| Crystal | Symmetry | Method | Phonon-limited resistivity at 77 K from the Ziman formula (r2SCAN, including any spin-orbit correction) [μΩ cm] |
|---|---|---|---|
| ScMg3Au2 | Pmc21, #26 | the Boltzmann equation for a metal (r²SCAN, scaled by Ziman's formula, with PBEsol's spin-orbit correction) | 7.26 |